Simulation summary

1. Au-Ag compound Au2Ag3 (space group I4/mmm, tetragonal), at 3 GPa: DFT (r2SCAN) (remark: without LO-TO splitting) maximum zone-center phonon frequency (no LO-TO splitting) 152 cm⁻¹
2. Cs2MoF5 (cesium molybdenum fluoride) (space group P4/mmm, tetragonal), -1.5% biaxial strain in the (001) plane: DFT-LDA (remark: not the ground state) magnetic moment per atom 0.38 μ_B/atom
3. Sr-Ru-Ir-Ga compound SrRuIrGa2 (space group I-4m2, tetragonal): DFT (PBEsol) ρλ along the c-axis 39.36 10⁻¹⁶ Ω m²
4. TiZrSSe3 (space group P3m1, trigonal), on the lattice of TiMoSSe3: BEEF-vdW D(E) averaged from about 0.2 eV below to about 0.2 eV above EF 0.351 states/eV per atom
5. Zr-Ti-Ag-In compound ZrTiAgIn (space group P4mm, tetragonal), on the lattice of ZrTiCuIn: rSCAN D(E) averaged from about 0.2 eV below to about 0.2 eV above EF 0.718 states/eV per atom
6. SrAgZn2Si2 (strontium silver zinc silicide) (space group P-3m1, trigonal): DFT-LDA mean atomic volume 18.2 A^3/atom
7. MgZn5O6 (magnesium zinc oxide) (space group P-3m1, trigonal), at 6 GPa: mBEEF mean atomic volume 9.6 A^3/atom
8. AlGa2NO7 (space group Cm, monoclinic): SevenNet-0 (machine-learned potential) formation energy per atom -1.53 eV per atom
9. Sr2SSe (space group R3m, rhombohedral): SCAN mean atomic volume 29.3 A^3/atom
10. LaScCu2O4 (lanthanum scandium copper oxide) (space group P-3m1, trigonal): MN12-SX computed bandgap 3.58 eV
11. ZrNiGe (space group P63mc): DFT (PBEsol) elastic stiffness c33 233.0 GPa, elastic stiffness c44 105.8 GPa, polarization-averaged intraband plasma energy 1.905 eV, Drude plasma frequency for light polarized in the basal plane 2.084 eV, Drude plasma frequency for light polarized along c 1.483 eV, (ρλ)_avg over directions 44.53 10⁻¹⁶ Ω m²
12. Al2ZrN2 (aluminum zirconium nitride) (space group R-3m, rhombohedral): r2SCAN+D3(BJ) (remark: without LO-TO splitting) maximum zone-center phonon frequency (no LO-TO splitting) 568 cm⁻¹
13. hexagonal InN, -1.6% uniaxial strain along [11-20]: DFT (PBEsol) E_strain 1.985 meV/atom, axial stress under uniaxial loading (tensile positive) -2.452 GPa
14. KLaBaF6 (space group P3): DFT (PBEsol) (remark: without LO-TO splitting) maximum zone-center phonon frequency (no LO-TO splitting) 387 cm⁻¹
15. Fr2Tl2I3Br (space group Pm, monoclinic), -1% uniaxial strain along [001]: DFT (PBEsol) (remark: without LO-TO splitting) maximum zone-center phonon frequency (no LO-TO splitting) 73 cm⁻¹
16. Sr2Bi2O2Te3 (space group C2/m): r2SCAN+D4 (remark: doubtful) electron band mass 0.34 m0